Computed values

[DFT (r2SCAN)] Ta3Co20B6 [Fm-3m, No. 225]: V/N = 10.0 A^3/atom